DFT results

InGaZnO4 [P2/m, #10], O-site N neighboring a Zn antisite on the Ga site (NO–ZnGa), Ga and Zn ordered in rows, charge +3, spin 1/2, on the O site with 1 Ga and 3 In at a mean 2.15 Å, about C1 symmetry, nucleus: Zn with 4 O at 1.94 to 2.19 Å, 3.01 Å from the atom with the most spin by HSE06 → ⁶⁷Zn quadrupolar coupling constant C_Q 28.1 MHz, η_Q 0.31, N↑ − N↓ in the atom's Voronoi cell 0.013 electrons, s-projected spin magnetization within the atom's PAW sphere 0.003 electrons, integrated p spin density inside the atomic PAW sphere 0.006 electrons, d contribution to the site's PAW-sphere spin magnetisation 0.003 electrons